Computed values

According to MACE-MPA-0 (machine-learned potential), the Fe-Al-Cd compound Fe6AlCd (Pm-3) (superlattice, 1/1 stacking) has a formation energy of 0.12 eV atom⁻¹.
At the HSE06 level, SrZrAs2 (strontium zirconium arsenide) (P6_3/mmc) (remark: doubtful: it includes the strain energy of another functional's geometry) shows a formation energy of -1.31 eV atom⁻¹.
At the MACE-MPA-0 (machine-learned potential) level, the Hf-Ti-Pd-Cu compound Hf2Ti2PdCu (Cmmm) (superlattice, 1/1 stacking) shows a formation energy of -0.28 eV atom⁻¹.
At the r2SCAN level, CsCl-type NdHg (remark: doubtful: the cells may be in different spin or electronic states, so their differences needn't come from the stated change) shows a formation energy of -0.57 eV atom⁻¹.
According to PBEsol, HfTiNi3CuGa2 (P3m1) (1 + 1 superlattice) has a formation energy of -0.52 eV atom⁻¹.
At the PBEsol level, As4 Be1 Hg1 Si2 (I-4) shows a formation energy of -0.07 eV atom⁻¹.
At the HSE06 level, the Sc-Au-Tl-Cd compound Sc4Au2TlCd (P4/mmm) (superlattice, 1/1 stacking) shows a formation energy of -0.61 eV atom⁻¹.
At the PBEsol level, CaNiPdGeSi (P4/nmm) (1 + 1 superlattice) shows a formation energy of -0.71 eV atom⁻¹.
At the LDA level, KScO2 (potassium scandium oxide) (P6_3/mmc) shows a formation energy of -3.14 eV atom⁻¹.
According to r2SCAN, Ti2Si (titanium silicide) (I4/mcm) has a formation energy of -0.72 eV atom⁻¹.
According to PBEsol, the Mo-Rh-Ni compound Mo2RhNi (Pmmn) has a formation energy of -0.13 eV atom⁻¹.
At the rVV10 level, the Sc-Al compound Sc2Al (P6_3/mmc) (remark: doubtful: it includes the strain energy of another functional's geometry) shows a formation energy of -0.34 eV atom⁻¹.
At the r2SCAN level, Mo4AlRuN2 (molybdenum aluminum ruthenium nitride) (P-6m2) (superlattice, 2/2 stacking) shows a formation energy of -0.27 eV atom⁻¹.
At the PET-OMat-S (machine-learned potential) level, the Hf-Mn-Ni compound Hf2MnNi2 (Immm) shows a formation energy of -0.35 eV atom⁻¹.
At the PBEsol level, VMoGe4 (vanadium molybdenum germanide) (Cmme) (superlattice, 2/2 stacking) shows a formation energy of -0.24 eV atom⁻¹.
At the r2SCAN level, Cu2InAlS2TeSe (P1) (3 + 3 superlattice) shows a formation energy of -0.65 eV atom⁻¹.
According to MACE-MPA-0 (machine-learned potential), the Rh-Sn-Pb compound RhSnPb (Cmce) (superlattice, 1/1 stacking) has a formation energy of -0.24 eV atom⁻¹.
According to r2SCAN, Cu1 Ga2 Hf2 Zn1 Zr2 (R-3m) (superlattice, 2/2 stacking) has a formation energy of -0.34 eV atom⁻¹.
At the PET-MAD-S 1.6 (machine-learned potential) level, the Ca-Au-Sn compound CaAu2Sn2 (C2/m) shows a formation energy of -0.48 eV atom⁻¹.
According to vdW-DF-C09, ordered Hf2In0.5Ga0.5C (R-3m) (superlattice, 1/1 stacking) (remark: doubtful: it includes the strain energy of another functional's geometry) has a formation energy of -0.79 eV atom⁻¹.
According to HSE06, C1 Ge1 Pb1 (I4_1md) (remark: doubtful: the cell's symmetry or starting geometry may have kept it from a lower structure) has a formation energy of 1.04 eV atom⁻¹.
At the r2SCAN level, D019 WIr3 shows a formation energy of -0.36 eV atom⁻¹.
According to MACE-MPA-0 (machine-learned potential), FeCoGaGe (iron cobalt gallium germanide) (P4/mmm) (superlattice, 2/2 stacking) has a formation energy of -0.10 eV atom⁻¹.
At the PBEsol level, HfPdNiAl (F-43m) shows a formation energy of -0.72 eV atom⁻¹.
According to HSE06, RuC (P-6m2) (remark: doubtful: it includes the strain energy of another functional's geometry) has a formation energy of 0.61 eV atom⁻¹.
At the r2SCAN level, Pt2Mo-type VNi2 (Immm) shows a formation energy of -0.23 eV atom⁻¹.
According to WC, FeCoZnSi (iron cobalt zinc silicide) (P4/mmm) (superlattice, 1/1 stacking) (remark: doubtful: it includes the strain energy of another functional's geometry) has a formation energy of -0.31 eV atom⁻¹.
At the PET-OMat-S (machine-learned potential) level, ordered Cd0.5Hg0.5Ru2P (C2/m) (superlattice, 2/2 stacking) shows a formation energy of -0.20 eV atom⁻¹.
At the LDA level, Co3Ni3Pt2 (Pmmn) (2 + 2 superlattice) shows a formation energy of -0.05 eV atom⁻¹.
At the LDA level, the Ca-Pt-Cd compound Ca2Pt2Cd (Immm) (remark: doubtful: it includes the strain energy of another functional's geometry) shows a formation energy of -0.83 eV atom⁻¹.
According to r2SCAN, the Zr-V-Mn compound ZrV2Mn (P4/mmm) has a formation energy of 0.10 eV atom⁻¹.
At the HSE06 level, SrZrN2 (strontium zirconium nitride) (R-3m) shows a formation energy of -1.44 eV atom⁻¹.